Calculated properties

amorphous SiO2 slab bearing 4.1 OH per square nanometer of surface, band of the O-H stretch of OH bonded to Si (2 modes per cell) at the reacting site after the step O-H* + O-MoOCl3* → (O)2MoOCl2* + HCl (earlier: MoOCl4 binds at O-H and loses Cl as HCl), lateral cell size 1.5 nm² by PBEsol (remark: such values missed their lab check in r2SCAN+rVV10; one small patch, and a learned potential made the glass; another conformer than in r2SCAN+rVV10; the product may have lower forms) → intensity-weighted ⟨ν̃_harm⟩ 3745 cm-1